- Ga2CS (P3m1): DFT (LDA) hole effective mass (harmonic mean over directions) 0.365 m0
- MoSe$_2$, isolated sheet, +1.2% uniaxial strain in its plane, at right angles to a shortest lattice vector: DFT (LDA) hole effective mass (harmonic mean over directions) 0.623 m0, elastic strain energy 1.559 meV/atom, uniaxial stress as force per unit width (positive for tension) 1.348 N/m
- rhombohedral CsKH$_6$SnO$_6$ (R3, No. 146), +3% biaxial strain in the (0001) plane, other dimensions held: DFT (r2SCAN) (remark: doubtful) hole effective mass (harmonic mean over directions) 4.415 m0
- monoclinic H$_4$MnO$_2$Br$_2$ (C2/m, No. 12), +3% uniaxial strain along [010]: DFT (r2SCAN) (remark: not the ground state; doubtful) hole effective mass (harmonic mean over directions) 1.684 m0
- HfTi3O8 (Cm), -2.25% biaxial strain in the (001) plane: DFT (PBE) hole effective mass (harmonic mean over directions) 1.526 m0, ⟨σ$_∥$⟩ (tension positive) -5.951 GPa
- paraelectric LiNbO$_3$ (R$\bar{3}$c, No. 167): SCAN (remark: doubtful) hole effective mass (harmonic mean over directions) 0.809 m0
- trigonal Mg$_2$SiO$_4$ (P$\bar{3}$m1, No. 164), -1% uniaxial strain along [0001]: DFT (PBEsol) hole effective mass (harmonic mean over directions) 3.242 m0, elastic strain energy 1.004 meV/atom, uniaxial normal stress (compression negative) -3.075 GPa
- orthorhombic MgSiN$_2$, +2% uniaxial strain along [100], other dimensions held: DFT (PBE) hole effective mass (harmonic mean over directions) 1.422 m0, elastic strain energy 3.957 meV/atom, uniaxial normal stress (compression negative) 5.981 GPa
- cubic Ni$_2$GeO$_4$ (Fd$\bar{3}$m, No. 227), +1.5% biaxial strain in the (001) plane: DFT (r2SCAN) hole effective mass (harmonic mean over directions) 1.504 m0, maximum local spin moment 1.661 μB, elastic strain energy 4.006 meV/atom, ⟨σ$_∥$⟩ (tension positive) 4.533 GPa; vs experiment: unstrained Ni2GeO4 (spinel, Fd-3m): ordered moment 2.2 μB (for Ni, neutron diffraction)
- InGaO3 (R-3), -0.8% uniaxial strain along [1-100]: DFT (PBEsol) (remark: doubtful) hole effective mass (harmonic mean over directions) 1.652 m0
- tetragonal Ga$_2$AlAs$_3$ (P$\bar{4}$m2, No. 115), +1.5% biaxial strain in the (110) plane: DFT (PBEsol) hole effective mass (harmonic mean over directions) 0.100 m0, elastic strain energy 3.386 meV/atom, ⟨σ$_∥$⟩ (tension positive) 1.580 GPa
- tetragonal LuYSc$_2$O$_6$ (P4/mmm, No. 123), on the lattice of LuYAl2O6: AM05 hole effective mass (harmonic mean over directions) 0.610 m0